{"compound": "amorphous InGaZnO4 (cooled at 270 K/ps)", "system": "O atom (neighbours Ga at 1.83 Å (which has 4 O), Ga at 1.87 Å (4 O), In at 2.16 Å (5 O); 2.41 Å from the defect) at an O vacancy (charge +2; the missing O was bonded to 3 In and 1 Ga; nearest metals In at 2.2 Å, In at 2.3 Å, Ga at 2.3 Å, In at 2.7 Å and In at 3.4 Å)", "method": "LAK on r²SCAN geometries", "remark": "such values missed their lab check; a learned potential made the glass; the structure isn't a minimum in HSE06", "¹⁷O C_Q [MHz]": 5.30, "electric-field-gradient (EFG) asymmetry η": 0.14}